TiTa2Ru (space group I4/mmm) was studied in DFT-r2SCAN, where its imaginary part of the interband dielectric function at 3 eV equals 19 and its imaginary part of the interband dielectric function at 5 eV equals 16. Within DFT-r2SCAN, Nb12IrSn3 (space group Pmmm) is found to have an imaginary part of the interband dielectric function at 0.5 eV of 116, an imaginary part of the interband dielectric function at 0.75 eV of 69, an imaginary part of the interband dielectric function at 1 eV of 52, an imaginary part of the interband dielectric function at 1.25 eV of 46, an imaginary part of the interband dielectric function at 1.5 eV of 37 and an imaginary part of the interband dielectric function at 2 eV of 30.